Computed values

HISS gives ordered HfIn0.5Ga0.5 (P4/mmm) an elastic constant C33 of 195.0 GPa, an elastic constant C44 of 85.85 GPa, a Poisson's ratio (Hill) of 0.254, a longitudinal wave velocity of the polycrystalline aggregate of 4.236 km/s, a polycrystalline transverse sound velocity of 2.431 km/s and a θD from elastic constants of 297.7 K.
PBEsol predicts that La2YCd (P4/mmm) has an elastic constant C33 of 65.98 GPa, an elastic constant C44 of 24.59 GPa, an intraband plasma frequency ωp (isotropic average) of 3.771 eV, an intraband plasma energy for polarisation parallel to the basal plane of 3.590 eV, a c-axis Drude plasma frequency of 4.107 eV and a (ρλ)_avg over directions of 13.30 10⁻¹⁶ Ω m².
PBEsol gives Ca3Pt4Zn (I4/mmm) an elastic constant C33 of 144.3 GPa, an elastic constant C44 of 47.69 GPa, a Poisson's ratio (Hill) of 0.371, a longitudinal wave velocity of the polycrystalline aggregate of 3.555 km/s, a polycrystalline transverse sound velocity of 1.608 km/s and a θD from elastic constants of 205.4 K.
PBEsol predicts that Ti5NbN6 (P-3m1) has an elastic constant C33 of 514.9 GPa, an elastic constant C44 of 229.0 GPa, a Poisson's ratio (Hill) of 0.242, a longitudinal wave velocity of the polycrystalline aggregate of 9.608 km/s, a polycrystalline transverse sound velocity of 5.608 km/s and a θD from elastic constants of 874.5 K.